Calculated properties

Mn4Si2B (I4/mmm, No. 139) was studied in r2SCAN, where its average volume per atom equals 13 Å^3/atom.
Within r2SCAN+U, the magnesium iron oxide Mg7Fe22O40 (Cm, No. 8) is found to have an average volume per atom of 11 Å^3/atom.